Computed values

I4/mmm In(110) on Cmc21 Ca3Ti2O7(100) by r2SCAN+rVV10 with HSE06 band edges (remark: this method failed a lab check: a barrier's change between two metals on one substrate) -> barrier height ΦBn 0.577 eV, barrier height ΦBp 3.46 eV
Ta₂W₂Re (space group #139) by PBEsol -> mass per unit volume 18.85 g cm⁻³, energy relative to competing phases -17 meV per atom, Fermi-level density of states 0.27 per eV per atom
CsS(011) [Immm]/AlGaAs₂(100) [P4̄m2] [zincblende (110)] junction by r2SCAN+rVV10 with HSE06 band edges -> Ev(CsS) - Ev(AlGaAs₂) -0.209 eV, Ec(CsS) - Ec(AlGaAs₂) 0.744 eV
CdSe(110) [F4̄3m] with a Xe(110) [Fm3̄m] overlayer by r2SCAN+rVV10 -> W_sep 0.223 J m⁻², shortest film–substrate distance 3.50 angstrom, interfacial dipole -0.527 eV
BAs(110) [F4̄3m] with a Ni₂Si(100) [Pnma] overlayer by r2SCAN+rVV10 -> shortest film–substrate distance 1.88 angstrom, interfacial dipole -0.539 eV
Pd₃S(111) [Cmcm] with an Au(111) [Fm3̄m] overlayer by r2SCAN+rVV10 -> W_sep 2.60 J m⁻², shortest film–substrate distance 2.60 angstrom, ΔΦ (Au relative to Pd₃S) 0.392 eV
ZnS(110) [F4̄3m] with a La₂BiO₂(101) [I4/mmm] overlayer by r2SCAN+rVV10 (remark: this method failed a lab check: work of separation) -> W_sep 0.682 J m⁻²
Fm-3m Al(111) on R-3 MgTiO3(0001) by r2SCAN+rVV10 with HSE06 band edges (remark: this method failed a lab check: a barrier's change between two metals on one substrate) -> barrier height ΦBn 0.905 eV, barrier height ΦBp 4.36 eV
Fm-3m BaF2(111) on Pca21 ZrO2(100) by r2SCAN+rVV10 -> W_sep 1.15 J m⁻², shortest film–substrate distance 2.23 angstrom, interfacial dipole -2.21 eV
BeB₁₂N₂ (space group #15) by HSE06 -> computed smallest direct band-gap energy Eg,dir 3.32 eV
Cs₂TeCl₆(111) [Fm3̄m] with an Al(111) [Fm3̄m] overlayer by r2SCAN+rVV10 -> shortest film–substrate distance 2.23 angstrom, interfacial dipole -0.598 eV
Co₂MnGe(100) [Fm3̄m] on MgO(100) [Fm3̄m] by r2SCAN+rVV10 with HSE06 band edges (remark: this method failed a lab check: a barrier's change between two metals on one substrate) -> barrier height ΦBn 2.93 eV, barrier height ΦBp 3.76 eV
potassium tantalate (space group #148) by r2SCAN, harmonic -> r2SCAN-calculated lowest optical vibrational frequency at Γ (minus sign for imaginary modes) 97 cm⁻¹, highest q = 0 phonon frequency from the analytic part of the r2SCAN dynamical matrix 791 cm⁻¹, r2SCAN minimum phonon frequency ω_min over cell-doubling modes (< 0 if imaginary) 38 cm⁻¹, phonon ω_min (r2SCAN, negative if imaginary, else 0) 0 cm⁻¹, phonon cutoff frequency from r2SCAN 799 cm⁻¹, average phonon frequency (r2SCAN) 338 cm⁻¹; vs lab value: KTaO3 (cubic perovskite, Pm-3m): highest zone-centre phonon = 838 cm⁻¹ (295 K, infrared reflectance)
InₓGa₁₋ₓN (x = 0.375)/InₓGa₁₋ₓN (x = 0.3125) heterostructure, pseudomorphic on In₀.₃₇₅Ga₀.₆₂₅N(101̄0) by HSE06 with spin–orbit coupling (remark: this method failed a lab check: barrier for holes) -> Ev(In₀.₃₇₅Ga₀.₆₂₅N) - Ev(In₀.₃₁₂₅Ga₀.₆₈₇₅N) -0.0463 eV
Ca₃MgHf₃ZrO₁₂ (space group #76) by r²SCAN -> ε_misfit on Ge(001) (best match with symmetry retained) 0.9 %, smallest commensurate supercell area on Ge(001) with at most 2% strain 64 Å², in-plane strain for the best simple symmetry-conserving match to the germanium (001) substrate 0.9 %, strain ε at the optimal simple lattice match with Ge(001) 0.9 %
SnO(001) [P4/nmm]/BaWO₄(001) [I4₁/a] junction by r2SCAN+rVV10 with HSE06 band edges -> Ev(SnO) - Ev(BaWO₄) 3.90 eV, Ec(SnO) - Ec(BaWO₄) -2.08 eV